Q: What does r2SCAN+rVV10 give for the niobium sulfide Nb₄S₉ (space group R3m)?
A: The enthalpy of formation is -1.03 eV atom⁻¹.

Task: estimate the DFT (r2SCAN) result for intermetallic La₃Al (space group Pm3̄m).
Answer: enthalpy of formation -0.22 eV atom⁻¹

Task: estimate the DFT (r2SCAN) result for Cr₄C₃N (space group Fmm2).
Answer: enthalpy of formation -0.11 eV atom⁻¹

Task: estimate the r2SCAN+rVV10 result for the barium iridium oxide Ba₄IrO₆ (space group R3̄c).
Answer: highest magnetic moment on any atom 0.46 Bohr magnetons and magnetization 0.00 T

Task: estimate the r2SCAN+rVV10 result for Hg₃Zn₃Se₄S₂ (space group Fdd2).
Answer: ρ_calc 6.71 g/cc, energy relative to competing phases 49 meV atom⁻¹ and energy of cohesion 2.56 eV atom⁻¹

Task: estimate the DFT (r2SCAN) result for NaTlCu₁₂Al₁₆Th₂O₄₈ (space group Fm3̄).
Answer: shear modulus 138 GPa and Young's modulus 344 GPa

Q: What does DFT (r2SCAN) give for Nb₅Si₃B (space group P6₃/mcm)?
A: The magnetic moment per atom is 0.00 μB/atom.

Task: estimate the r2SCAN+rVV10 result for the thallium gallium fluoride TlGaF₆ (space group R3̄).
Answer: electron effective mass for density of states calculations 0.56 m_e, m*_DOS,h 10.46 m_e, electron effective mass in the lightest direction 0.53 m_e, heaviest principal electron mass 0.60 m_e, magnitude of the exchange splitting of the conduction band edge 0.00 eV and minimum VB1–VB2 splitting over states near the VBM 0.04 eV